DFT results

| Crystal | Symmetry | Functional | Result |
|---|---|---|---|
| Sc4C2BiP | P-6m2 | r2SCAN meta-GGA | distance between the nearest scandium and carbon atoms 2.26 angstrom; distance between the nearest scandium and phosphorus atoms 2.67 angstrom; distance between the nearest scandium and bismuth atoms 3.25 angstrom |
| CaInF3 | R3m | r2SCAN meta-GGA | bulk-to-shear modulus ratio 2.17; longitudinal wave velocity 3.93 km s⁻¹; transverse wave speed cT 2.10 km s⁻¹; mean sound velocity vm 2.34 km s⁻¹; Debye characteristic temperature 269 K; minimal lattice thermal conductivity (k_min) 0.67 W/m-K |
| Rb2CaHgF6 | Fm-3m | r2SCAN shifted to the HSE06 gap | direct absorption edge (α = 10 μm⁻¹) 7.14 eV; direct-transition absorption coefficient α(589 nm) 0.00 per μm; ideal solar cell efficiency η (thickness L = 0.5 μm, direct absorption) 0.0 % |
| ordered NaI0.8Cl0.2 | I4/mmm | r2SCAN+rVV10 | hull distance 29 meV/atom; cohesion energy 2.86 eV/atom; density ρ 3.55 g cm⁻³; formation enthalpy with spin-orbit coupling -1.566 eV/atom |